Calculations on monoclinic TaMo<sub>2</sub>W<sub>3</sub>Al<sub>2</sub> (No. 5) (-0.5% equibiaxial strain in (001)) with PBEsol yield a DOS within ~0.2 eV of E<sub>F</sub> of 0.298 states/eV per atom, an energy relative to the unstrained structure of 1.415 meV atom⁻¹ and an average in-plane stress (tensile positive) of -2.769 GPa. Calculations on trigonal PtCo<sub>4</sub>Pd (No. 156) (at the lattice parameters of FeCo<sub>4</sub>Pd) with PBEsol yield a DOS within ~0.2 eV of E<sub>F</sub> of 0.787 states/eV per atom, a spin polarization P close to the Fermi level of -52.98 % and a largest atomic spin magnetic moment of 1.724 μB. With r2SCAN, we obtain for tetragonal PdNi<sub>2</sub>Si<sub>6</sub> (No. 139) a DOS within ~0.2 eV of E<sub>F</sub> of 0.287 states/eV per atom. Calculations on orthorhombic Ti<sub>3</sub>Sn (under 8 GPa) with HSE06 yield a DOS within ~0.2 eV of E<sub>F</sub> of 0.565 states/eV per atom. With r2SCAN, we obtain for rhombohedral BaGdS<sub>2</sub> (No. 166) ((0001)-plane biaxial strain: -3.6%, cell clamped out of plane) a DOS within ~0.2 eV of E<sub>F</sub> of 0.346 states/eV per atom, an average Fermi velocity of 6.571 10⁵ m/s, a spin polarization P close to the Fermi level of -5.58 % and a largest atomic spin magnetic moment of 6.798 μB. Calculations on cubic CrIr<sub>3</sub> (No. 221) (applied [110]–[001] shear of +1.5%) with HSE06 yield a DOS within ~0.2 eV of E<sub>F</sub> of 0.517 states/eV per atom, a spin polarization P close to the Fermi level of 40.81 % and a largest atomic spin magnetic moment of 2.912 μB. With TM, we obtain for A15 V<sub>3</sub>Ge (No. 223) (+3% uniaxial deformation along [110]) a DOS within ~0.2 eV of E<sub>F</sub> of 1.393 states/eV per atom. With r2SCAN, we obtain for monoclinic Pd<sub>4</sub>Ni<sub>3</sub>Sn<sub>2</sub> (No. 12) a DOS within ~0.2 eV of E<sub>F</sub> of 0.733 states/eV per atom.